Q: What does HISS give for Fr2PdPtH4 (space group Amm2)?
A: The E_mix (ref. FrPdH2 and FrPtH2, both Cmcm) is -56.45 meV atom⁻¹.